Calculations on a (110)-oriented surface of Co-Ag-Al compound Co4AgAl5 (space group P4/mmm) (4.0 Å thick film) with HISS yield a theoretical VBM–CBM gap of 0.00 eV.